At the r2SCAN+D3(BJ)-ATM level, LuHfTaO6 (P42nm) shows a direction-averaged hole mass m_h (harmonic mean) of 3.107 m_0.